DFT results

Calculations on Rb₂Te₅ (C2/m, No. 12) with r2SCAN+SOC (remark: doubtful: it includes the strain energy of another functional's geometry) yield an enthalpy of formation of -0.6 eV/atom.